Simulation summary

MACE-MPA-0 (machine-learned potential) predicts that ZnCdGaSc3O8 (R3m) has an elastic constant C44 of 47.71 GPa, a Poisson's ratio (Hill average) of 0.332, a longitudinal speed of sound in a polycrystal of 6.799 km/s, a transverse speed of sound in a polycrystal of 3.408 km/s and an elastic Debye temperature of 490.9 K.